Calculated properties

At the r²SCAN+rVV10 with HSE06 band edges level, a PbS(100)/GaO2H(100) junction (remark: this method missed its lab check) shows a conduction-band edge of PbS above that of GaO2H of -0.89 eV.
According to DFT-r2SCAN, FeNi3Al4 in #123 has a Néel temperature of 224 K, a magnetic transition temperature (MFA) of 388 K, a Weiss temperature θW of -56 K, a magnon band width of 261 meV and a highest magnon speed of 63 km/s.
According to r²SCAN+rVV10 with HSE06 band edges, a Bi2Se3/HfNBr van der Waals heterostructure has a conduction-band edge of Bi2Se3 above that of HfNBr of -1.459 eV.
According to r²SCAN + spin-orbit coupling, Ni2RhB in Cmcm has a mL(Rh) with spins along the c direction of 0.014 Bohr magnetons, a Ni orbital moment for magnetization along the a axis of 0.013 Bohr magnetons and a Rh orbital moment for magnetization along the a axis of 0.013 Bohr magnetons.
At the r²SCAN+rVV10 with HSE06 band edges level, a Bi2GeTe4(0001)/SrTiO3(110) junction (remark: this method missed its lab check) shows a conduction-band edge of Bi2GeTe4 above that of SrTiO3 of -1.20 eV.
At the DFT-r2SCAN level, Ba5Ag2Sn in #140 shows a ρλ product along the least favorable axis of 61.3 ×10⁻¹⁶ Ω m² and a spin polarisation of the current of -30 %.
According to r²SCAN with HSE06 band edges, Nb-site Ti in Ca2LaNbO6 in #7 (under the most favorable growth conditions for the defect) has an energy of formation for net charge 0 with the electron chemical potential at the VBM of 1.48 eV and an energy of formation for net charge -1 with the electron chemical potential at the VBM of 2.66 eV.
At the DFT-r2SCAN level, SrY in #129 shows an electronic density of states at the Fermi level N(EF) of 0.87 per eV per atom.
At the r²SCAN + spin-orbit coupling level, mobile electrons in Bi2MgTe4 in #166 (remark: The undoped crystal's own electrons and holes change the coefficient by 10 μV/K or more up to 10¹⁸ per cm³ at 300 K, up to 10¹⁹ at 600 K and up to 10¹⁹ at 900 K, and the second set's often at heavier doping and lower temperature too. Those values hang on the gap, and on giving electrons and holes the same relaxation time. r2SCAN usually makes a gap too narrow. HSE06 gives these bands a gap of 0.16 eV) shows a maximum PF/τ at 600 K with a Seebeck coefficient of at least 100 μV/K in magnitude of 5.3 ×10¹⁰ W/(m K² s).
At the r²SCAN+rVV10 level, IrBr3 in #12 shows a principal component of the electric field gradient at the iridium site of 3.40 ×10²¹ V/m², an electric field gradient asymmetry η at the iridium nucleus of 0.03, an absolute value of the nuclear quadrupole coupling constant of iridium of 67.1 MHz and a highest nuclear quadrupole resonance frequency of iridium of 33.6 MHz.
At the DFT-r2SCAN level, BaFeIrO6 in #149 shows a Néel temperature of 216 K, a magnetic transition temperature (MFA) of 358 K, a Weiss temperature θW of 337 K, a magnon band width of 90 meV, a highest magnon speed of 5.4 km/s and a slowest magnon speed of 1.4 km/s.
At the DFT-r2SCAN level, IrInSn3 in #51 shows a principal component of the electric field gradient at the iridium site of 6.09 ×10²¹ V/m², an electric field gradient asymmetry η at the iridium nucleus of 0.71, an absolute value of the nuclear quadrupole coupling constant of iridium of 120 MHz and a highest nuclear quadrupole resonance frequency of iridium of 64.9 MHz.